According to r²SCAN+D3(BJ)-ATM, TaTe2 (space group R3m) (at 6 GPa) has an electronic DOS in a window of about ±0.2 eV centered on the Fermi energy of 0.784 states/eV per atom and an average Fermi velocity of 3.021 10⁵ m/s.

At the N12-SX level, Au3Sn (space group Fm-3m) shows an electronic DOS in a window of about ±0.2 eV centered on the Fermi energy of 0.210 states/eV per atom and an average Fermi velocity of 11.39 10⁵ m/s.

According to OFR2, Ag6Ni (space group R-3m, No. 166) has an electronic DOS in a window of about ±0.2 eV centered on the Fermi energy of 0.377 states/eV per atom.

According to WC, PtRu3 (space group Imm2, No. 44) (shear strain of +1.5% between the [100] and [010] directions) has an electronic DOS in a window of about ±0.2 eV centered on the Fermi energy of 1.093 states/eV per atom and an average Fermi velocity of 3.815 10⁵ m/s.

According to rev-vdW-DF2, SeTeTi3 (space group Cmcm, No. 63) (remark: doubtful) has an electronic DOS in a window of about ±0.2 eV centered on the Fermi energy of 0.741 states/eV per atom.

According to DFT (LDA), Al4CuRu (space group C2/m, No. 12) has an electronic DOS in a window of about ±0.2 eV centered on the Fermi energy of 0.215 states/eV per atom.

According to DFT-PBEsol, Sb2Zn3 (space group C2/m, No. 12) ((010) biaxial strain, ε = +2.4%) (remark: doubtful: the average over energy may be far from the value at the Fermi level itself, and can even change the other way) has an electronic DOS in a window of about ±0.2 eV centered on the Fermi energy of 0.044 states/eV per atom.

At the DFT-HSE06 level, Ge2RuV5 (space group P-4m2, No. 115) (uniaxial strain ε = -1.6% along [100]) shows an electronic DOS in a window of about ±0.2 eV centered on the Fermi energy of 0.377 states/eV per atom, an elastic strain energy of 3.708 meV per atom and an applied uniaxial stress (σ > 0 for tension) of -5.894 GPa.